Computed values

Crystal  Space group  Functional  Remark  Result  observed
(0001)-oriented C2Hg2N2Tl2Zr5 surface  #164  r2SCAN meta-GGA  on (0001), next to Hg and Tl  r2SCAN dissociative adsorption energy of H2 (adjacent fragments) 1.09 eV  -
Ag15Cd8ZnAlGe7Se32  P1  HSEsol  -  magnetization M 0.0 μB/atom  -
FeGe16Si6O44(PO4)  P1  r2SCAN meta-GGA  -  elastic shear modulus 30 GPa; modulus of elasticity 72 GPa  -
nickel germanide Ni2Ge  #129  revTPSS  -  magnetization M 0.0 μB/atom  -
B7F64FeSb8  #6  r2SCAN+rVV10  the magnetic order is undecided  largest site-resolved magnetic moment 3.74 μ_B; saturation magnetization 0.06 T; energy change from FM to the most stable non-FM ordering 0.0 meV per magnetic atom  -
wurtzite ZnO  P63mc  HSE06 hybrid DFT  -  theoretical Eg 2.5 eV  band gap = 3.37 eV (wurtzite, bulk)
TaNb2O4(PO4)2F  P21/c  r2SCAN+rVV10  -  magnetization M 0.0 μB/atom  -
A15 Fe  -  r2SCAN meta-GGA  -  bulk modulus 167 GPa  Fe (Im-3m): bulk modulus = 168.3 GPa (300 K)